Calculated properties

Q: What does rev-vdW-DF2 give for the band of the C-H stretch of CH3 bonded to C (the higher in wavenumber of 2 such; one mode per cell) at the reacting site after the step Pt(MeCp)Me3 → Pt(MeCp)Me2* + Me* on bare iridium (111) substrate (A$_{cell}$ = 1.0 nm²) (remark: not checked against measurements; other bonds also changed, which the equation doesn't show; the product may have lower forms)?
A: The infrared intensity (per cell, field normal to the surface) is 3.1 km/mol.

Task: estimate the DFT-PBEsol result for the band of the bend of OH bonded to Si (mixed with the Si-O stretch of OH bonded to Si; the lower in wavenumber of 2 such; one mode per cell) at the reacting site before the step O-SiHCl2* + H2O → O-SiHCl(OH)* + HCl (earlier: SiHCl3 binds at O-H and loses Cl as HCl) on amorphous SiO$_{2}$ with a surface OH density of 4.1 nm⁻² (A$_{cell}$ = 1.5 nm²) (remark: not checked against measurements; one small patch, and a learned potential made the glass; rough, from few k-points).
Answer: infrared intensity (per cell, summed over both in-plane directions) 32 km/mol

Q: What does r2SCAN+rVV10 give for the band of the Si-H stretch of SiH bonded to three Si (the higher in wavenumber of 2 such; one mode per cell) at the reacting site after the step Si-H* + SiMe3(NMe2) → Si-SiMe3* + HNMe2 on (110) face of silicon with one hydrogen atom chemisorbed on each outermost atom (A$_{cell}$ = 1.3 nm²) (remark: not checked against measurements; the product may have lower forms)?
A: The infrared intensity (per cell, field normal to the surface) is 2.4 km/mol.

Task: estimate the rev-vdW-DF2 result for the band of the rock of NH2 bonded to two Si (one mode per cell) at the reacting site after the step N-MoCl4* + NH3 → N-MoCl3(NH2)* + HCl (earlier: MoCl5 binds at N-H and loses Cl as HCl; one surface proton had also moved) on β-Si3N4(0001) with 6.0 NH2 and 6.0 NH per nm² (1.5 nm² cell) (remark: not checked against measurements; the product may have lower forms).
Answer: infrared intensity (per cell, field normal to the surface) 4.5 km/mol